First-principles data

LDA run on WRuIr₂O₈ [Cmm2, #35] finished: density of states within about 0.4 eV of the Fermi energy = 0.500 states/eV per atom
HISS run on La₂InBi₅ [Cmmm, #65] finished: density of states within about 0.4 eV of the Fermi energy = 0.479 states/eV per atom
rev-vdW-DF2 run on TiV₃C₂P₂ [P3m1, #156], Se(P) defect (next to 3 Ti and 3 V), 1/8 substitution finished: density of states within about 0.4 eV of the Fermi energy = 0.433 states/eV per atom
r2SCAN run on Ta3Pt [Pm-3n], neutral O interstitial, 32-atom cell finished: density of states within about 0.4 eV of the Fermi energy = 0.811 states/eV per atom
HSE12s run on Hf₄SeS [P6̄m2, #187], P(S) defect, 1/4 substitution finished: density of states within about 0.4 eV of the Fermi energy = 0.275 states/eV per atom
PBEsol run on Y₃Ir₂In₄ [P6̄, #174] finished: density of states within about 0.4 eV of the Fermi energy = 0.566 states/eV per atom, Voigt–Reuss–Hill shear modulus = 39.66 GPa, Young's modulus (Voigt–Reuss–Hill average) = 104.6 GPa, elastic tensor component C11 = 148.7 GPa, elastic tensor component C12 = 58.37 GPa, elastic tensor component C13 = 85.90 GPa
r²SCAN+rVV10 run on Sc₃ZnC [Cmcm, #63] finished: density of states within about 0.4 eV of the Fermi energy = 0.900 states/eV per atom
HSE06 run on Rh₇Sn [Fm3̄m, #225], Ge(Sn) defect, 1/4 substitution finished: density of states within about 0.4 eV of the Fermi energy = 0.725 states/eV per atom
LDA run on La8Ge5Sb [I-4], neutral Sb-on-Ge antisite (site 2 of 2), 28-atom cell finished: density of states within about 0.4 eV of the Fermi energy = 0.648 states/eV per atom
r²SCAN-L run on Ba₂AgO₃ [Immm, #71] finished: density of states within about 0.4 eV of the Fermi energy = 0.121 states/eV per atom
r2SCAN run on Mg₃Y₃RhAgZn [P6̄, #174] finished: density of states within about 0.4 eV of the Fermi energy = 0.682 states/eV per atom
MS-PBEl run on Y₈Ge₅Te [I4̄, #82], Si(Ge) defect (site 1 of 2), 1/10 substitution finished: density of states within about 0.4 eV of the Fermi energy = 0.667 states/eV per atom
optB88-vdW run on 4Hb-tantalum disulphide finished: density of states within about 0.4 eV of the Fermi energy = 0.545 states/eV per atom
v2-sregTM run on CaCr₂B₆ [Immm, #71] finished: density of states within about 0.4 eV of the Fermi energy = 0.436 states/eV per atom
PBEsol run on Pt₂GeSi [Pmma, #51], Ga(Ge) defect, dopant: Ga, 12.5% finished: density of states within about 0.4 eV of the Fermi energy = 0.164 states/eV per atom
HSE06 run on Hf₅IrGa₂ [Fmmm, #69], Zr(Hf) defect (6-fold site), 1/20 substitution finished: density of states within about 0.4 eV of the Fermi energy = 0.794 states/eV per atom
v2-sregTM run on SrIn [C2/m, #12] finished: density of states within about 0.4 eV of the Fermi energy = 0.471 states/eV per atom
r2SCAN run on LaRuPbSi [P2₁/m, #11] finished: density of states within about 0.4 eV of the Fermi energy = 0.419 states/eV per atom
HISS run on Ba3Ta2O7 [I4/mmm], Y substituting for Ta, 1 in 4 finished: density of states within about 0.4 eV of the Fermi energy = 0.222 states/eV per atom
r²SCAN+SOC run on GeSiC [Cm, #8], V(C)⁰ defect (site 1 of 2), supercell of 36 atoms finished: density of states within about 0.4 eV of the Fermi energy = 0.119 states/eV per atom
r²SCAN+D3(BJ) run on V3SnO8 [P2], Ta substituting for V (site 2 of 3), 1 in 6 finished: density of states within about 0.4 eV of the Fermi energy = 0.234 states/eV per atom, spin polarization around the Fermi energy = 99.89 %, net spin magnetic moment per cell = 6 μB, largest local magnetic moment (spin contribution) = 1.386 μB
TASK run on Sr2ZrAlO6 [I4/mmm] finished: density of states within about 0.4 eV of the Fermi energy = 0.477 states/eV per atom
r²SCAN-L run on CrB-type scandium monosilicide [Cmcm, #63], Hf(Sc) defect, 1/14 substitution finished: density of states within about 0.4 eV of the Fermi energy = 0.515 states/eV per atom
PBEsol run on Sn2Si5C6Ge [P1], neutral Si-on-Sn antisite (next to 2 C), 28-atom cell finished: density of states within about 0.4 eV of the Fermi energy = 0.098 states/eV per atom